First-principles data

## BaZn(CO3)2 (R-3), (0001) surface, ending in half a plane of Zn over CO3, from the bulk band edges
HSE06 results
ionization potential: 7.62 eV

## Cs2KRh(CN)6 (P21/c), (010) surface, ending in N over CN and C, from the bulk band edges
HSE06 results
ionization potential: 8.71 eV

## tetragonal BiMnSnO6 (P42nm, No. 102), (100) facet, terminated by O over 2 O, BiMnSn, 2 O, O, O, 2 O, BiMnSn and 2 O, from the bulk band edges
r2SCAN results
ionization potential: 6.37 eV

## YCo(CN)6 (P63/mmc), (0001) surface, ending in half a plane of Co over 3 C, from the bulk band edges
HSE06 results
ionization potential: 8.63 eV

## triclinic CrO(SeO4) (P-1, No. 2), (100) facet, terminated by a half-occupied layer of O over Se, O, a half-occupied layer of O and O, from the bulk band edges
r2SCAN results
ionization potential: 8.63 eV

## HgCdSe2 (Pmn21), (010) surface, ending in half a plane of HgSe over CdSe, from the bulk band edges
r2SCAN+rVV10 results
ionization potential: 6.06 eV

## trigonal SrMg2N2 (P-3m1, No. 164), (10-11) facet, terminated by Mg over N, from the bulk band edges
r2SCAN results
ionization potential: 2.95 eV

## monoclinic Ca2CrNbO6 (P21/c, No. 14), (10-1) facet, terminated by 2 O over O, from the bulk band edges
r2SCAN+U results
ionization potential: 5.45 eV

## cubic MgSc2O4 (Fd-3m, No. 227), (100) facet, terminated by a half-occupied layer of Mg over Sc2O4, from the bulk band edges
r2SCAN results
ionization potential: 6.16 eV

## hexagonal Bi3(TeO6)(BO3) (P63, No. 173), (11-20) facet, terminated by Bi over Bi and 2 O, from the bulk band edges
r2SCAN results
ionization potential: 6.31 eV

## triclinic Ba3SrMo4O16 (P1, No. 1), (01-1) facet, terminated by 2 Ba over 2 O, from the bulk band edges
r2SCAN results
ionization potential: 5.71 eV

## monoclinic MgH4C4O6 (C2/c, No. 15), (11-1) facet, terminated by MgH over 2 O, from the bulk band edges
HSE06 results
ionization potential: 7.73 eV

## monoclinic Sr2FeTaO6 (P21/c, No. 14), (010) facet, terminated by 2 O over Sr2FeTaO2, from the bulk band edges
HSE06 results
ionization potential: 7.23 eV

## orthorhombic Al2O3 (Pbcn, No. 60), (101) facet, terminated by O over Al, from the bulk band edges
r2SCAN results
ionization potential: 7.72 eV

## cubic K2TeCl6 (Fm-3m), (311) surface, ending in Cl (out of KCl3) over KCl2 (out of KCl3) and Te, from the bulk band edges
r2SCAN+rVV10 results
ionization potential: 6.58 eV

## orthorhombic C10H8N6Se2Zn (Cmce, No. 64), (130) facet, terminated by H over H (out of HSe), C (out of C4H2N), C, CH (out of C4H2N), H, N, HSe, C3HN (out of C4H2N), N, C, C2H2N (out of C4H2N), H, N, Zn, N and HSe, from the bulk band edges
HSE06 results
ionization potential: 5.96 eV

## Ag2GaAlSe4 (I-4), (101) surface, ending in Ag over Se, Ag, Se and Ga, from the bulk band edges
r2SCAN+rVV10 results
ionization potential: 5.57 eV

## itsiite (Ba2CaSi4B2O14), (101) facet, terminated by SiO over O, from the bulk band edges
r2SCAN results
ionization potential: 6.20 eV

## perovskite BaZrS3, (100) facet, terminated by 2 S over Ba, from the bulk band edges
HSE06 results
ionization potential: 6.73 eV

## orthorhombic CaBiVO5 (Pbca, No. 61), (011) facet, terminated by O over O, CaV, O, O and BiO2, from the bulk band edges
r2SCAN results
ionization potential: 6.79 eV

## orthorhombic BeSiN2, (010) facet, terminated by BeSiN2 over BeSiN2, from the bulk band edges
HSE06 results
ionization potential: 7.58 eV

## monoclinic BaNb2N4 (Cc, No. 9), (010) facet, terminated by N over Nb, from the bulk band edges
HSE06 results
ionization potential: 5.14 eV

## cotunnite-type CaH2, (101) facet, terminated by CaH over H, from the bulk band edges
HSE06 results
ionization potential: 4.81 eV

## tetragonal Ba8HfTi7O24 (I4mm, No. 107), (100) facet, terminated by Ba8O8 over HfTi7O16, from the bulk band edges
r2SCAN results
ionization potential: 3.06 eV